Computed values

When EuO (Fm-3m) is calculated with HSE06, the magnetic moment per atom is 3.5 μB per atom. When it is measured, the saturation moment per atom is 3.4 μB (rock-salt).
We ran TPSS on Fe2Pt3Pd3 intermetallic (P4mm, no. 99) and found that its magnetic moment per atom is 1.1 μB per atom.
We ran r2SCAN on Mg2FeAs2O8 (P2_1/c, no. 14) and found that its magnetic moment per atom is 0.3 μB per atom.
We ran WC on FePtPdNi intermetallic (Pmmm, no. 47) (P = 16 GPa) and found that its magnetic moment per atom is 1.1 μB per atom.